First-principles data

1. In5Ag4Au3 [Cm], Cd substituting for In (Cd_In) (next to 4 Ag, 2 Au and 3 In), 1 of 15 replaced: SevenNet-0 (machine-learned potential) substitution energy 0.0 eV
2. Ag2Al [Cm], neutral Ag vacancy (site 3 of 4), 36-atom cell: r2SCAN mean outward shift of the defect site's first shell of neighbours -0.047 Å, largest shift of a host atom 0.153 Å
3. Ti4VGa5 [P4/mmm], (110) surface, 5.8 Å film: PBEsol density of states within about 0.2 eV of the Fermi level 0.995 states/eV per atom, spin polarisation near the Fermi level -5.62 %, largest spin moment on one atom 0.913 μB
4. Al5Ni2TaTi2 [P4/mbm]: PBEsol elastic constant C33 262.5 GPa, elastic constant C44 107.4 GPa, Poisson's ratio (Hill average) 0.270, longitudinal speed of sound in a polycrystal 6.473 km/s, transverse speed of sound in a polycrystal 3.633 km/s, elastic Debye temperature 493.2 K
5. CuSrP [P-6m2], La substituting for Sr (La_Sr), 1 of 8 replaced: LDA (VWN) density of states within about 0.4 eV of the Fermi level 0.309 states/eV per atom
6. NbTe5 [Cmcm], Sb substituting for Nb (Sb_Nb), 1 of 6 replaced: HSE06+D3(BJ) density of states within about 0.4 eV of the Fermi level 0.304 states/eV per atom
7. (010) Cu2SbTe3 surface [Cc], 14.7 Å slab: PBEsol work function 4.8 eV
8. NbTa2 [I4/mmm], neutral Nb vacancy defect (v_Nb), 27-atom host supercell, Nb-rich regime: r2SCAN formation energy 3.3 eV
9. InAu2Sr [R-3m]: vdW-DF2 density of states within about 0.4 eV of the Fermi level 0.481 states/eV per atom
10. (100) CuAu3 surface [I4/mmm], 7.9 Å slab: LDA density of states within about 0.2 eV of the Fermi level 0.306 states/eV per atom
11. (100) Co2CaSi2N surface [I4/mmm], 7.4 Å slab: r2SCAN+rVV10 work function 4.4 eV
12. ZrP2S6 [P42/m], Pb substituting for P, 1 in 8: HSE06 (remark: doubtful) computed widest gap near the Fermi level 1.361 eV